Task: estimate the r2SCAN+rVV10 result for a (112)-oriented Fe2YSiC surface [Cmcm].
Answer: work function 4.03 eV

Task: estimate the r2SCAN meta-GGA result for a (10-10)-oriented Al9Co2Na surface [P6/mmm] (non-spin-polarized).
Answer: work function 3.81 eV

Task: estimate the r2SCAN meta-GGA result for a (110)-oriented L12 Mn3Sb surface.
Answer: work function 3.74 eV

Task: estimate the r2SCAN meta-GGA result for a (210)-oriented beta′-ZnCu surface.
Answer: work function 4.46 eV